First-principles data

Compound  Functional  Remark  Hopping rate per path in the easiest direction at 25 °C [s⁻¹]  Hopping rate per path in the easiest direction at 100 °C [s⁻¹]
Ag adatom on Pt(111)  transition-state theory on RPBE with r2SCAN+rVV10's prefactor  the same calculation in r2SCAN+rVV10 missed its lab check on barriers  3.2e+10  6.9e+10